Within r2SCAN meta-GGA, AuHfNi [Pnma] is found to have a √⟨v_F²⟩ of 4.03 10⁵ m/s, an ω_p,a of 3.47 eV, a plasma frequency ω_p along b of 4.42 eV and a plasma energy along the c direction of 2.63 eV.
cubic perovskite BaNbO3 was studied in r2SCAN meta-GGA, where its √⟨v_F²⟩ equals 6.82 10⁵ m/s, its ω_p,a equals 4.69 eV, its plasma frequency ω_p along b equals 4.69 eV and its plasma energy along the c direction equals 4.69 eV.